First-principles data

VTcI$_{6}$ (P4$_{2}$/m) was studied in r2SCAN+rVV10, where its maximal altermagnetic spin-splitting energy equals 0.42 eV, its mean altermagnetic band splitting equals 0.135 eV and its E(lowest non-altermagnetic order) − E(lowest altermagnetic order) equals 1.3 meV per magnetic atom. Tl$_{2}$Cu$_{2}$MgO$_{4}$ (I4/mmm) was studied in r2SCAN+rVV10, where its maximal altermagnetic spin-splitting energy equals 0.09 eV, its mean altermagnetic band splitting equals 0.013 eV and its E(lowest non-altermagnetic order) − E(lowest altermagnetic order) equals 0.3 meV per magnetic atom. CoF$_{3}$ (Ibam) was studied in r2SCAN+U, where its maximal altermagnetic spin-splitting energy equals 0.30 eV, its mean altermagnetic band splitting equals 0.061 eV and its E(lowest non-altermagnetic order) − E(lowest altermagnetic order) equals 59.1 meV per magnetic atom. Ba$_{2}$V$_{3}$O$_{9}$ (P2$_{1}$) was studied in r2SCAN+U, where its maximal altermagnetic spin-splitting energy equals 0.01 eV, its mean altermagnetic band splitting equals 0.003 eV and its E(lowest non-altermagnetic order) − E(lowest altermagnetic order) equals 0.0 meV per magnetic atom. FeTiF$_{7}$ (I4$_{1}$22) was studied in r2SCAN+U, where its maximal altermagnetic spin-splitting energy equals 0.04 eV and its E(lowest non-altermagnetic order) − E(lowest altermagnetic order) equals 0.7 meV per magnetic atom. Within r2SCAN+rVV10, NaMn$_{2}$SbTe (I4$_{1}$md) is found to have a maximal altermagnetic spin-splitting energy of 0.58 eV, a mean altermagnetic band splitting of 0.224 eV and an E(lowest non-altermagnetic order) − E(lowest altermagnetic order) of 1.1 meV per magnetic atom. FeSiN$_{2}$ (Pna2$_{1}$) was studied in r2SCAN meta-GGA, where its maximal altermagnetic spin-splitting energy equals 0.04 eV, its mean altermagnetic band splitting equals 0.008 eV and its E(lowest non-altermagnetic order) − E(lowest altermagnetic order) equals 73.2 meV per magnetic atom. LiNiO2 (I41/amd) was studied in r2SCAN+U, where its maximal altermagnetic spin-splitting energy equals 0.20 eV, its mean altermagnetic band splitting equals 0.039 eV and its E(lowest non-altermagnetic order) − E(lowest altermagnetic order) equals 5.1 meV per magnetic atom. Na$_{2}$MnFeO$_{4}$ (P2/c) was studied in r2SCAN meta-GGA, where its maximal altermagnetic spin-splitting energy equals 0.33 eV, its mean altermagnetic band splitting equals 0.109 eV and its E(lowest non-altermagnetic order) − E(lowest altermagnetic order) equals 0.0 meV per magnetic atom. Within r2SCAN meta-GGA, Ba2La2Cu2ZnSiO10 (Fmm2) is found to have a maximal altermagnetic spin-splitting energy of 0.23 eV, a mean altermagnetic band splitting of 0.065 eV and an E(lowest non-altermagnetic order) − E(lowest altermagnetic order) of 5.6 meV per magnetic atom. Within r2SCAN meta-GGA, LaCrS$_{3}$ (Pnma) is found to have a maximal altermagnetic spin-splitting energy of 0.20 eV, a mean altermagnetic band splitting of 0.026 eV and an E(lowest non-altermagnetic order) − E(lowest altermagnetic order) of 1.3 meV per magnetic atom. NiPdF$_{4}$ (P$\bar{4}$2$_{1}$m) was studied in r2SCAN+U, where its maximal altermagnetic spin-splitting energy equals 0.33 eV, its mean altermagnetic band splitting equals 0.046 eV and its E(lowest non-altermagnetic order) − E(lowest altermagnetic order) equals 5.4 meV per magnetic atom. Sr$_{2}$V$_{3}$O$_{8}$(OH) (P2$_{1}$/m) was studied in r2SCAN+U, where its maximal altermagnetic spin-splitting energy equals 0.01 eV, its mean altermagnetic band splitting equals 0.002 eV and its E(lowest non-altermagnetic order) − E(lowest altermagnetic order) equals 0.0 meV per magnetic atom. Within r2SCAN+U, alpha-PbCl2-type MnF$_{2}$ is found to have a maximal altermagnetic spin-splitting energy of 0.05 eV, a mean altermagnetic band splitting of 0.007 eV and an E(lowest non-altermagnetic order) − E(lowest altermagnetic order) of 1.2 meV per magnetic atom. Fe$_{2}$AuF$_{3}$ (Imm2) was studied in r2SCAN+U, where its maximal altermagnetic spin-splitting energy equals 0.07 eV, its mean altermagnetic band splitting equals 0.024 eV and its E(lowest non-altermagnetic order) − E(lowest altermagnetic order) equals 6.2 meV per magnetic atom. Li2MnS2 (I212121) was studied in r2SCAN meta-GGA, where its maximal altermagnetic spin-splitting energy equals 0.18 eV, its mean altermagnetic band splitting equals 0.043 eV and its E(lowest non-altermagnetic order) − E(lowest altermagnetic order) equals 24.2 meV per magnetic atom. Within r2SCAN+U, ZnMnO$_{2}$ (I$\bar{4}$2d) is found to have a maximal altermagnetic spin-splitting energy of 0.14 eV and an E(lowest non-altermagnetic order) − E(lowest altermagnetic order) of 22.2 meV per magnetic atom. CoBrCl (Pmn2$_{1}$) was studied in r2SCAN meta-GGA, where its maximal altermagnetic spin-splitting energy equals 0.31 eV, its mean altermagnetic band splitting equals 0.047 eV and its E(lowest non-altermagnetic order) − E(lowest altermagnetic order) equals 11.5 meV per magnetic atom. CsMnPO$_{4}$ (Pna2$_{1}$) was studied in r2SCAN+rVV10, where its maximal altermagnetic spin-splitting energy equals 0.08 eV, its mean altermagnetic band splitting equals 0.010 eV and its E(lowest non-altermagnetic order) − E(lowest altermagnetic order) equals 0.1 meV per magnetic atom. Within r2SCAN meta-GGA, NaLiMn$_{2}$Cl$_{6}$ (P2$_{1}$2$_{1}$2) is found to have a maximal altermagnetic spin-splitting energy of 0.18 eV, a mean altermagnetic band splitting of 0.038 eV and an E(lowest non-altermagnetic order) − E(lowest altermagnetic order) of 11.3 meV per magnetic atom. MgCoMnF$_{6}$ (P4$_{2}$nm) was studied in r2SCAN+U, where its maximal altermagnetic spin-splitting energy equals 0.18 eV, its mean altermagnetic band splitting equals 0.050 eV and its E(lowest non-altermagnetic order) − E(lowest altermagnetic order) equals 1.6 meV per magnetic atom. NiTeO$_{3}$ (Pnma) was studied in r2SCAN+U, where its maximal altermagnetic spin-splitting energy equals 0.12 eV, its mean altermagnetic band splitting equals 0.029 eV and its E(lowest non-altermagnetic order) − E(lowest altermagnetic order) equals 3.0 meV per magnetic atom. Within r2SCAN meta-GGA, ReOF$_{2}$ (Cc) is found to have a maximal altermagnetic spin-splitting energy of 0.09 eV, a mean altermagnetic band splitting of 0.025 eV and an E(lowest non-altermagnetic order) − E(lowest altermagnetic order) of 9.1 meV per magnetic atom. LiCoCl$_{3}$ (R3c) was studied in r2SCAN meta-GGA, where its maximal altermagnetic spin-splitting energy equals 0.15 eV and its E(lowest non-altermagnetic order) − E(lowest altermagnetic order) equals 13.4 meV per magnetic atom.